{"compound": "Cd5ZnO6", "space_group": "C2/m", "method": "DFT (PBE)", "mean atomic volume [Å3/atom]": 13.0}